First-principles data

MgScSe<sub>2</sub> (R-3m, No. 166); HSE06; calculated band gap 0.0 eV
ordered Sc<sub>2</sub>Se<sub>0.5</sub>S<sub>2.5</sub> (Pm, No. 6); r2SCAN; volume 23 Å³/atom
Sr<sub>2</sub>RuAlO<sub>6</sub> (Fm-3m, No. 225), biaxially strained by +1.5% in the (001) plane; MACE-MPA-0 (machine-learned potential) (remark: not the ground state); volume 12 Å³/atom
CdZn<sub>2</sub>Te<sub>3</sub> (Cc, No. 9), biaxially strained by -0.75% in the (001) plane; HSE06; calculated band gap 2.0 eV
Ti3In (P4/mmm); MS-PBEl; density of states within about 0.2 eV of the Fermi level 0.938 states/eV per atom; mean Fermi velocity 2.591 10⁵ m/s
Zn3SnS2Se2 (Cmmm); HSE06; lowest optical phonon at the zone centre (negative if imaginary) -114.5 cm⁻¹
GaAl<sub>2</sub>Sb<sub>3</sub> (C222<sub>1</sub>, No. 20); r2SCAN; bulk modulus 55 GPa
LaNi<sub>2</sub>Ga (P6<sub>3</sub>/mmc, No. 194); r2SCAN-L; formation energy -0.5 eV/atom
In<sub>3</sub>BSbPAs<sub>2</sub> (Cm, No. 8); r2SCAN; mean distance from the B site to its 4 nearest neighbours 2.216 Å
PdCuBiO (P4/nmm, No. 129); PBEsol; formation energy -0.3 eV/atom
Cu<sub>2</sub>ZnBr<sub>4</sub> (P-42m, No. 111), external pressure of 1.5 GPa; PBEsol+D3(BJ)-ATM; lowest optical phonon at the zone centre (negative if imaginary) 44.45 cm⁻¹
Hf3Pt2SSe9 (P3m1); r2SCAN+rVV10; calculated smallest direct gap 1.229 eV